Calculated properties

- fourth intermediate in the aqueous oxidation of the Si-Si bond of SiF3-SiH3 (a cluster model of silicon) by HO2⁻, 3 further explicit waters, etchant at 1 mol/L, multistep oxidation; at this point: adduct: ωB97M-V/SMD//B3LYP-D4 Wiberg index of the scissile Si–Si bond to the leaving group 0.86, intrinsic atomic orbital (IAO) charge on the Si center 1.65 e, IAO charge on the leaving Si 0.27 e, Wiberg index of the Si–O bond just formed 0.55
- intermediate in the aqueous oxidation of the Si-Si bond of Si(OH)3-SiH3 (a cluster model of silicon) by H2O2, 6 further explicit waters, etchant at 1 mol/L, multistep oxidation; at this point: adduct: ωB97M-V/SMD//B3LYP-D4 Wiberg index of the scissile Si–Si bond to the leaving group 0.82, intrinsic atomic orbital (IAO) charge on the Si center 1.52 e, IAO charge on the leaving Si 0.25 e
- transition state in the aqueous oxidation of the Si-Si bond of Si(OH)3-SiH3 (a cluster model of silicon) by Cl2, 3 further explicit waters, etchant at 1 mol/L, one-step oxidation; at this point: 2 Si-Cl bonds form, Si-Si breaks and Cl-Cl breaks: ωB97M-V/SMD//B3LYP-D4 Wiberg index of the scissile Si–Si bond to the leaving group 0.64, intrinsic atomic orbital (IAO) charge on the Si center 1.62 e, IAO charge on the leaving Si 0.29 e, Wiberg bond order of the Si–Cl bond being formed 0.12
- SiH2(SiH3)–SiH3 in an aqueous environment, starting structure, before any attack on the bond at the dash: ωB97M-V/SMD//B3LYP-D4 Wiberg index of the scissile Si–Si bond to the leaving group 1.01, intrinsic atomic orbital (IAO) charge on the Si center 0.20 e, IAO charge on the leaving Si 0.40 e, E_HOMO -9.796 eV, LUMO energy (may be a diffuse state) 1.121 eV
- SiH2(OH)–SiH(SiH3)2 in an aqueous environment, starting structure, before any attack on the bond at the dash: ωB97M-V/SMD//B3LYP-D4 Wiberg index of the scissile Si–Si bond to the leaving group 0.95, intrinsic atomic orbital (IAO) charge on the Si center 0.90 e, IAO charge on the leaving Si -0.05 e, E_HOMO -9.493 eV, LUMO energy (may be a diffuse state) 0.696 eV
- second transition state in the aqueous cleavage of the Si-Si bond of SiH2(OH)-SiH2SiH3 (a cluster model of silicon) by OH⁻, 3 further explicit waters, etchant at 1 mol/L, associative path; at this point: Si-Si breaks: ωB97M-V/SMD//B3LYP-D4 Wiberg index of the scissile Si–Si bond to the leaving group 0.42, intrinsic atomic orbital (IAO) charge on the Si center 1.22 e, IAO charge on the leaving Si -0.23 e
- the first transition state in the aqueous cleavage of the Si-Si bond of SiH-Si at a corner of a ten-atom cage cut from silicon and capped with H, as on a (111) face (a cluster model of silicon) by HF, 3 further explicit waters, etchant at 1 mol/L, associative path; at this point: Si-F forms and 2 H transfers: ωB97M-V/SMD//B3LYP-D4 Wiberg index of the scissile Si–Si bond to the leaving group 0.96, intrinsic atomic orbital (IAO) charge on the Si center 0.35 e, IAO charge on the leaving Si 0.22 e, Wiberg bond order of the Si–F bond being formed 0.23
- first transition state in the aqueous oxidation of the Si-Si bond of Si(SiH3)F2-SiH3 (a cluster model of silicon) by H2O2, 3 further explicit waters, etchant at 1 mol/L, multistep oxidation; at this point: Si-O forms and H transfer: ωB97M-V/SMD//B3LYP-D4 Wiberg index of the scissile Si–Si bond to the leaving group 0.91, intrinsic atomic orbital (IAO) charge on the Si center 1.15 e, IAO charge on the leaving Si 0.32 e, Wiberg bond order of the Si–O bond being formed 0.42
- intermediate in the aqueous oxidation of the Si-Si bond of Si(OH)-Si at a corner of a ten-atom cage cut from silicon and capped with H, as on a (111) face (a cluster model of silicon) by peracetic acid, 3 further explicit waters, etchant at 1 mol/L, multistep oxidation; at this point: adduct: ωB97M-V/SMD//B3LYP-D4 Wiberg index of the scissile Si–Si bond to the leaving group 0.78, intrinsic atomic orbital (IAO) charge on the Si center 0.72 e, IAO charge on the leaving Si 0.03 e
- first transition state in the aqueous cleavage of the Si-Si bond of Si(OSiH3)2(SiH3)-SiH3 (a cluster model of silicon under its native oxide) by water, 3 further explicit waters, in pure water, direct path with no adduct; at this point: Si-O forms, Si-Si breaks and H transfer: ωB97M-V/SMD//B3LYP-D4 Wiberg index of the scissile Si–Si bond to the leaving group 0.19, intrinsic atomic orbital (IAO) charge on the Si center 1.43 e, IAO charge on the leaving Si -0.22 e, Wiberg bond order of the Si–O bond being formed 0.59
- second transition state in the aqueous oxidation of the Si-Si bond of SiH2(OH)-Si(SiH3)(GeH3)2 (a cluster model of SiGe) by peracetic acid, 3 further explicit waters, etchant at 1 mol/L, multistep oxidation; at this point: Si-O forms, Si-Si breaks and O-O breaks: ωB97M-V/SMD//B3LYP-D4 Wiberg index of the scissile Si–Si bond to the leaving group 0.75, intrinsic atomic orbital (IAO) charge on the Si center 1.02 e, IAO charge on the leaving Si -0.13 e
- the second transition state in the aqueous cleavage of the Si-Si bond of Si(GeH3)2(OH)-SiH3 (a cluster model of SiGe) by F⁻, 3 further explicit waters, etchant at 1 mol/L, associative path; at this point: Si-Si breaks: ωB97M-V/SMD//B3LYP-D4 Wiberg index of the scissile Si–Si bond to the leaving group 0.07, intrinsic atomic orbital (IAO) charge on the Si center 1.16 e, IAO charge on the leaving Si -0.28 e